Simulation summary

Task: estimate the HSE06 result for an O vacancy with added 2 H near the interface of amorphous HfO2 on amorphous SiO2 (model 2) (0.3 Å into the amorphous HfO2 from interface 1) (remark: one site in one model; not checked against measurements).
Answer: binding energy (positive if bound) relative to 2 separate atoms of interstitial H 3.9 Å into the amorphous SiO2, Fermi level at the CBM of amorphous HfO2 -1.20 eV